Relaxed structures from a DFT study of Si2H6 adsorbed on Si-terminated Mo3Si(110) precovered with 5.9 I per nm²

They can include metastable forms and reference structures, such as a clean host or a free molecule. Learned potentials proposed many of the starting structures, and made any amorphous part.

A slab (H6I8Mo48Si26), relaxed in rev-vdW-DF2 with the first 32 atoms held:
88
Lattice="11.9807 0 0 -3.9936 11.2955 0 0 0 27.5" pbc="T T F"
Si 5.99 0 6
Si 9.984 1.412 6
Si 1.997 2.824 6
Si 5.99 4.236 6
Si -1.997 5.648 6
Si 1.997 7.06 6
Si 5.99 8.472 6
Si -1.997 9.884 6
Mo 0.499 0.706 6.865
Mo 3.494 0.706 6.865
Mo -0.499 3.53 6.865
Mo 8.486 3.53 6.865
Mo 4.493 6.354 6.865
Mo 7.488 6.354 6.865
Mo 0.499 9.178 6.865
Mo 3.494 9.178 6.865
Mo 7.987 0.706 7.729
Mo 5.99 2.118 7.729
Mo 3.994 3.53 7.729
Mo 1.997 4.942 7.729
Mo 0 6.354 7.729
Mo -1.997 7.766 7.729
Mo 7.987 9.178 7.729
Mo 5.99 10.589 7.729
Mo 1.498 2.118 8.594
Mo 10.483 2.118 8.594
Mo 6.489 4.942 8.594
Mo 9.485 4.942 8.594
Mo 2.496 7.766 8.594
Mo 5.491 7.766 8.594
Mo -1.498 10.589 8.594
Mo 1.498 10.589 8.594
Si 11.975 0 9.439
Si 3.991 1.418 9.44
Si 7.981 2.824 9.44
Si -0.002 4.242 9.44
Si 3.987 5.647 9.439
Si 7.986 7.066 9.44
Si -0.006 8.471 9.44
Si 3.992 9.889 9.439
Mo 9.42 0.627 10.323
Mo 6.542 0.794 10.323
Mo 5.425 3.451 10.324
Mo 2.548 3.619 10.325
Mo 1.431 6.275 10.324
Mo -1.445 6.442 10.324
Mo -2.562 9.099 10.324
Mo 6.543 9.266 10.324
Mo 1.996 0.703 11.124
Mo 0.001 2.119 11.124
Mo 9.984 3.528 11.124
Mo 7.99 4.943 11.124
Mo 5.99 6.352 11.124
Mo 3.995 7.766 11.124
Mo 1.997 9.176 11.124
Mo 0.003 10.591 11.124
Mo 4.387 1.947 12.127
Mo 7.612 2.272 12.125
Mo 0.391 4.772 12.128
Mo 3.619 5.101 12.127
Mo 8.38 7.595 12.128
Mo -0.374 7.923 12.129
Mo 4.387 10.418 12.126
Mo 7.615 10.748 12.127
Si 6 0.06 12.697
Si 9.931 1.385 12.697
Si 2.001 2.882 12.696
Si 5.936 4.212 12.694
Si -1.99 5.707 12.698
Si 1.943 7.034 12.697
Si 5.997 8.529 12.695
Si -2.049 9.857 12.697
I 11.227 0.437 14.838
I 3.307 1.985 14.836
I 7.222 3.288 14.834
I -0.676 4.794 14.842
I 3.239 6.092 14.841
I 7.312 7.627 14.841
I -0.753 8.924 14.842
I 3.335 10.435 14.836
H 5.401 0.703 17.191
H 9.029 1.803 17.205
H 4.714 10.922 18.227
Si 8.378 1.08 18.338
Si 6.052 1.399 18.341
H 5.724 2.855 18.265
H 5.479 0.851 19.608
H 8.948 1.599 19.618

A slab (H6I8Mo48Si26), relaxed in rev-vdW-DF2 with the first 32 atoms held:
88
Lattice="11.9807 0 0 -3.9936 11.2955 0 0 0 27.5" pbc="T T F"
Si 5.99 0 6
Si 9.984 1.412 6
Si 1.997 2.824 6
Si 5.99 4.236 6
Si -1.997 5.648 6
Si 1.997 7.06 6
Si 5.99 8.472 6
Si -1.997 9.884 6
Mo 0.499 0.706 6.865
Mo 3.494 0.706 6.865
Mo -0.499 3.53 6.865
Mo 8.486 3.53 6.865
Mo 4.493 6.354 6.865
Mo 7.488 6.354 6.865
Mo 0.499 9.178 6.865
Mo 3.494 9.178 6.865
Mo 7.987 0.706 7.729
Mo 5.99 2.118 7.729
Mo 3.994 3.53 7.729
Mo 1.997 4.942 7.729
Mo 0 6.354 7.729
Mo -1.997 7.766 7.729
Mo 7.987 9.178 7.729
Mo 5.99 10.589 7.729
Mo 1.498 2.118 8.594
Mo 10.483 2.118 8.594
Mo 6.489 4.942 8.594
Mo 9.485 4.942 8.594
Mo 2.496 7.766 8.594
Mo 5.491 7.766 8.594
Mo -1.498 10.589 8.594
Mo 1.498 10.589 8.594
Si 3.993 1.407 9.42
Si 7.965 2.815 9.45
Si 0.002 4.254 9.44
Si 3.993 5.65 9.434
Si 7.985 7.075 9.438
Si 0.003 8.484 9.44
Si 3.986 9.871 9.448
Si -3.988 11.278 9.434
Mo 9.411 0.638 10.297
Mo 6.535 0.774 10.349
Mo 5.428 3.469 10.304
Mo 2.552 3.607 10.297
Mo 1.461 6.286 10.34
Mo -1.45 6.445 10.307
Mo 6.556 9.249 10.34
Mo -2.572 9.09 10.353
Mo 2.012 0.711 11.141
Mo -0.018 2.109 11.091
Mo 9.976 3.52 11.1
Mo 8 4.958 11.114
Mo 5.976 6.359 11.146
Mo 3.963 7.746 11.135
Mo 0.025 10.602 11.13
Mo 1.995 9.171 11.176
Mo 4.394 1.996 12.122
Mo 7.609 2.252 12.144
Mo 0.406 4.802 12.079
Mo -0.364 7.907 12.08
Mo 4.368 10.486 12.079
Mo 7.637 10.768 12.108
Mo 3.586 4.993 12.23
Mo 8.307 7.55 12.242
Si 9.936 1.372 12.69
Si 1.928 2.847 12.667
Si 6.01 4.228 12.664
Si -1.988 5.681 12.671
Si 5.984 8.49 12.689
Si -2.033 9.863 12.69
Si 6.018 0.051 12.856
Si 1.975 6.985 12.858
H 4.479 1.927 13.954
H 3.179 5.048 13.958
Si 3.776 3.427 14.222
H 2.204 2.873 14.396
I -0.797 8.797 14.721
I 4.769 9.529 14.71
I 11.517 0.643 14.791
I 7.372 3.32 14.82
I -0.769 4.712 14.774
I 7.902 7.209 14.984
I 2.227 7.052 15.51
I 1.782 11.219 15.486
Si 4.167 3.74 16.54
H 4.989 4.973 16.691
H 4.839 2.545 17.117
H 2.819 3.923 17.152

A slab (H6I8Mo48Si26), relaxed in rev-vdW-DF2 with the first 32 atoms held:
88
Lattice="11.9807 0 0 -3.9936 11.2955 0 0 0 27.5" pbc="T T F"
Si 5.99 0 6
Si 9.984 1.412 6
Si 1.997 2.824 6
Si 5.99 4.236 6
Si -1.997 5.648 6
Si 1.997 7.06 6
Si 5.99 8.472 6
Si -1.997 9.884 6
Mo 0.499 0.706 6.865
Mo 3.494 0.706 6.865
Mo -0.499 3.53 6.865
Mo 8.486 3.53 6.865
Mo 4.493 6.354 6.865
Mo 7.488 6.354 6.865
Mo 0.499 9.178 6.865
Mo 3.494 9.178 6.865
Mo 7.987 0.706 7.729
Mo 5.99 2.118 7.729
Mo 3.994 3.53 7.729
Mo 1.997 4.942 7.729
Mo 0 6.354 7.729
Mo -1.997 7.766 7.729
Mo 7.987 9.178 7.729
Mo 5.99 10.589 7.729
Mo 1.498 2.118 8.594
Mo 10.483 2.118 8.594
Mo 6.489 4.942 8.594
Mo 9.485 4.942 8.594
Mo 2.496 7.766 8.594
Mo 5.491 7.766 8.594
Mo -1.498 10.589 8.594
Mo 1.498 10.589 8.594
Si 11.975 0 9.44
Si 3.992 1.418 9.439
Si 7.981 2.824 9.439
Si -0.002 4.242 9.44
Si 3.988 5.648 9.44
Si 7.985 7.065 9.44
Si -0.006 8.471 9.439
Si 3.992 9.889 9.44
Mo 9.418 0.627 10.323
Mo 6.542 0.795 10.323
Mo 5.425 3.451 10.324
Mo 2.549 3.618 10.324
Mo 1.432 6.275 10.324
Mo -1.445 6.442 10.325
Mo -2.562 9.099 10.324
Mo 6.541 9.266 10.324
Mo 1.997 0.704 11.124
Mo 0.002 2.119 11.123
Mo 9.983 3.528 11.123
Mo 7.988 4.943 11.124
Mo 5.99 6.352 11.125
Mo 3.995 7.766 11.125
Mo 1.997 9.175 11.124
Mo 0.002 10.59 11.124
Mo 4.386 1.947 12.127
Mo 7.613 2.276 12.128
Mo 0.394 4.771 12.125
Mo 3.619 5.098 12.129
Mo 8.378 7.597 12.127
Mo -0.371 7.925 12.127
Mo 4.386 10.419 12.128
Mo 7.613 10.747 12.127
Si 5.997 0.058 12.695
Si 9.931 1.388 12.694
Si 2.005 2.882 12.696
Si 5.937 4.21 12.697
Si -1.994 5.707 12.695
Si 1.945 7.033 12.697
Si 5.997 8.53 12.697
Si -2.05 9.858 12.696
I 11.218 0.445 14.838
I 3.338 1.968 14.837
I 7.232 3.27 14.84
I -0.692 4.807 14.832
I 3.23 6.083 14.845
I 7.319 7.63 14.844
I -0.752 8.911 14.835
I 3.318 10.449 14.84
H 0.595 2.949 17.125
H -1.954 10.837 17.215
H 7.851 10.857 18.288
Si 1.262 0.082 18.371
Si 1.268 2.428 18.353
H 2.669 2.946 18.382
H 0.542 2.948 19.55
H -2.113 10.878 19.636

A slab (H6I8Mo48Si26), relaxed in rev-vdW-DF2 with the first 32 atoms held:
88
Lattice="11.9807 0 0 -3.9936 11.2955 0 0 0 27.5" pbc="T T F"
Si 5.99 0 6
Si 9.984 1.412 6
Si 1.997 2.824 6
Si 5.99 4.236 6
Si -1.997 5.648 6
Si 1.997 7.06 6
Si 5.99 8.472 6
Si -1.997 9.884 6
Mo 0.499 0.706 6.865
Mo 3.494 0.706 6.865
Mo -0.499 3.53 6.865
Mo 8.486 3.53 6.865
Mo 4.493 6.354 6.865
Mo 7.488 6.354 6.865
Mo 0.499 9.178 6.865
Mo 3.494 9.178 6.865
Mo 7.987 0.706 7.729
Mo 5.99 2.118 7.729
Mo 3.994 3.53 7.729
Mo 1.997 4.942 7.729
Mo 0 6.354 7.729
Mo -1.997 7.766 7.729
Mo 7.987 9.178 7.729
Mo 5.99 10.589 7.729
Mo 1.498 2.118 8.594
Mo 10.483 2.118 8.594
Mo 6.489 4.942 8.594
Mo 9.485 4.942 8.594
Mo 2.496 7.766 8.594
Mo 5.491 7.766 8.594
Mo -1.498 10.589 8.594
Mo 1.498 10.589 8.594
Si 3.995 1.412 9.425
Si 7.971 2.807 9.445
Si 0.014 4.256 9.439
Si 3.995 5.652 9.423
Si 7.98 7.077 9.437
Si 0 8.488 9.44
Si 3.995 9.868 9.437
Si 7.992 11.276 9.435
Mo 9.425 0.618 10.31
Mo 6.522 0.781 10.349
Mo 5.433 3.461 10.315
Mo 2.555 3.608 10.295
Mo 1.464 6.283 10.343
Mo -1.443 6.441 10.305
Mo -2.576 9.086 10.363
Mo 6.573 9.266 10.364
Mo 2.014 0.706 11.13
Mo -0.012 2.111 11.101
Mo 9.982 3.533 11.07
Mo 7.999 4.951 11.114
Mo 5.972 6.349 11.133
Mo 3.967 7.746 11.13
Mo 0.03 10.611 11.13
Mo 1.998 9.18 11.17
Mo 7.557 2.266 12.125
Mo 0.425 4.791 12.118
Mo -0.356 7.893 12.065
Mo 4.347 10.45 12.068
Mo 4.367 2.029 12.19
Mo 3.593 5.022 12.192
Mo 8.31 7.503 12.227
Mo 7.679 10.848 12.218
Si 1.969 2.866 12.623
Si 9.98 1.406 12.656
Si 5.999 4.19 12.659
Si -1.968 5.649 12.67
Si 5.99 8.473 12.679
Si -1.992 9.871 12.683
Si 6.007 0.062 12.86
Si 1.982 7.003 12.856
H 4.511 2.003 14.002
H 3.342 5.065 13.975
Si 3.905 3.522 14.364
I -0.822 8.755 14.7
I 4.86 9.615 14.704
I 8.699 2.221 14.761
I -0.604 4.798 14.79
I 0.174 0.08 14.945
H 2.585 3.173 15.04
I 7.872 7.014 14.956
I 2.304 7.141 15.475
I 1.701 11.279 15.49
H 6.738 3.757 16.015
Si 5.283 3.988 16.238
H 5.051 5.421 16.581
H 4.795 3.116 17.349

A slab (H6I8Mo48Si26), relaxed in rev-vdW-DF2 with the first 32 atoms held:
88
Lattice="11.9807 0 0 -3.9936 11.2955 0 0 0 27.5" pbc="T T F"
Si 5.99 0 6
Si 9.984 1.412 6
Si 1.997 2.824 6
Si 5.99 4.236 6
Si -1.997 5.648 6
Si 1.997 7.06 6
Si 5.99 8.472 6
Si -1.997 9.884 6
Mo 0.499 0.706 6.865
Mo 3.494 0.706 6.865
Mo -0.499 3.53 6.865
Mo 8.486 3.53 6.865
Mo 4.493 6.354 6.865
Mo 7.488 6.354 6.865
Mo 0.499 9.178 6.865
Mo 3.494 9.178 6.865
Mo 7.987 0.706 7.729
Mo 5.99 2.118 7.729
Mo 3.994 3.53 7.729
Mo 1.997 4.942 7.729
Mo 0 6.354 7.729
Mo -1.997 7.766 7.729
Mo 7.987 9.178 7.729
Mo 5.99 10.589 7.729
Mo 1.498 2.118 8.594
Mo 10.483 2.118 8.594
Mo 6.489 4.942 8.594
Mo 9.485 4.942 8.594
Mo 2.496 7.766 8.594
Mo 5.491 7.766 8.594
Mo -1.498 10.589 8.594
Mo 1.498 10.589 8.594
Si 3.994 1.409 9.424
Si 7.985 2.822 9.434
Si -0.024 4.238 9.44
Si 3.984 5.654 9.439
Si 7.992 7.06 9.439
Si -0.004 8.468 9.445
Si -3.989 11.294 9.44
Si 4.003 9.891 9.457
Mo 6.56 0.767 10.311
Mo 5.424 3.457 10.316
Mo 2.52 3.637 10.301
Mo 1.425 6.278 10.326
Mo -2.534 9.083 10.331
Mo 6.533 9.261 10.318
Mo 9.446 0.635 10.352
Mo -1.434 6.452 10.351
Mo 2.006 0.731 11.092
Mo -0.013 2.119 11.146
Mo 9.966 3.507 11.139
Mo 7.985 4.939 11.117
Mo 5.983 6.348 11.123
Mo 3.993 7.754 11.128
Mo 1.996 9.163 11.133
Mo 0.007 10.587 11.14
Mo 4.403 2.007 12.032
Mo 7.588 2.246 12.075
Mo 0.391 4.762 12.107
Mo 3.6 5.042 12.143
Mo 8.385 7.586 12.117
Mo 7.566 10.772 12.068
Mo 4.414 10.448 12.151
Mo -0.343 7.986 12.252
Si 5.99 0.074 12.702
Si 2.068 2.885 12.674
Si 5.929 4.224 12.699
Si -2.002 5.692 12.692
Si 1.98 7.025 12.695
Si 5.999 8.54 12.707
Si -1.991 9.864 12.676
Si 9.927 1.347 12.882
I -3.126 10.968 14.682
I 7.094 3.287 14.808
I -0.614 4.801 14.763
I 3.246 6.068 14.845
I 7.291 7.525 14.802
I 3.232 10.359 14.802
I -0.176 8.431 14.993
I 10.076 1.469 15.567
H 4.895 0.526 17.164
Si 4.78 0.362 18.647
H 0.557 10.212 18.946
H 3.596 1.141 19.119
H 7.913 0.333 19.231
H 6.967 2.56 19.373
Si 6.734 1.121 19.7
H 6.621 0.98 21.181

A slab (H6I8Mo48Si26), relaxed in rev-vdW-DF2 with the first 32 atoms held:
88
Lattice="11.9807 0 0 -3.9936 11.2955 0 0 0 27.5" pbc="T T F"
Si 5.99 0 6
Si 9.984 1.412 6
Si 1.997 2.824 6
Si 5.99 4.236 6
Si -1.997 5.648 6
Si 1.997 7.06 6
Si 5.99 8.472 6
Si -1.997 9.884 6
Mo 0.499 0.706 6.865
Mo 3.494 0.706 6.865
Mo -0.499 3.53 6.865
Mo 8.486 3.53 6.865
Mo 4.493 6.354 6.865
Mo 7.488 6.354 6.865
Mo 0.499 9.178 6.865
Mo 3.494 9.178 6.865
Mo 7.987 0.706 7.729
Mo 5.99 2.118 7.729
Mo 3.994 3.53 7.729
Mo 1.997 4.942 7.729
Mo 0 6.354 7.729
Mo -1.997 7.766 7.729
Mo 7.987 9.178 7.729
Mo 5.99 10.589 7.729
Mo 1.498 2.118 8.594
Mo 10.483 2.118 8.594
Mo 6.489 4.942 8.594
Mo 9.485 4.942 8.594
Mo 2.496 7.766 8.594
Mo 5.491 7.766 8.594
Mo -1.498 10.589 8.594
Mo 1.498 10.589 8.594
Si 0.002 0.002 9.433
Si 7.987 2.829 9.43
Si 0.004 4.236 9.438
Si 3.981 5.653 9.432
Si 0.002 8.472 9.44
Si 4 9.888 9.428
Si 3.976 1.407 9.458
Si 7.995 7.074 9.461
Mo 9.436 0.61 10.322
Mo 6.534 0.792 10.313
Mo 5.404 3.469 10.301
Mo 2.558 3.622 10.345
Mo 1.451 6.256 10.335
Mo -1.458 6.438 10.315
Mo 6.547 9.251 10.32
Mo -2.537 9.112 10.356
Mo 1.996 0.694 11.147
Mo 0.008 2.12 11.116
Mo 9.98 3.53 11.118
Mo 7.979 4.937 11.143
Mo 5.982 6.343 11.115
Mo 4 7.776 11.137
Mo 2.002 9.198 11.093
Mo -0.011 10.585 11.166
Mo 7.545 2.228 12.043
Mo 0.385 4.738 12.125
Mo -0.429 7.926 12.077
Mo 4.379 10.422 12.129
Mo 7.616 10.737 12.082
Mo 4.45 1.979 12.152
Mo 3.64 5.161 12.202
Mo 8.408 7.62 12.155
Si 6.004 0.041 12.708
Si 9.916 1.417 12.679
Si 2.016 2.869 12.701
Si 5.957 4.151 12.681
Si -1.983 5.715 12.709
Si 2.001 7.04 12.669
Si 6.002 8.524 12.699
Si -2.047 9.817 12.885
I 11.217 0.475 14.747
I 0.751 7.958 14.702
I 3.4 1.994 14.795
I -0.781 4.58 14.806
I 7.262 7.563 14.813
I 3.979 5.576 14.944
I 3.473 10.655 14.873
I -1.866 9.954 15.588
H 8.537 2.419 17.127
H 5.153 2.242 18.53
Si 8.331 2.469 18.609
H 6.231 0.076 18.693
H 8.371 3.897 19.044
Si 6.275 1.491 19.172
H 9.456 1.738 19.265
H 6.075 1.501 20.651
